First-principles data

ZnCd2Ge3As6 (C2) by PET-MAD-S 1.6 (machine-learned potential) → V/N 24 A^3/atom
PdZn7 (Fm-3m) by r2SCAN meta-GGA → V/N 14 A^3/atom
Cs2ThPbSeS3 (Pm) by SevenNet-0 (machine-learned potential) → V/N 34 A^3/atom
ZrZnInAl (Pmmm) by optB88-vdW → V/N 19 A^3/atom
Al3BN4 (P-43m), -0.5% biaxial strain in the (110) plane by MS0 → V/N 9 A^3/atom
Ti4AlGeN2 (P-6m2) by DFT-LDA → V/N 12 A^3/atom
V2BC (Amm2) by WC → V/N 9 A^3/atom
A15 vanadium-gallium by DFT-LDA → V/N 13 A^3/atom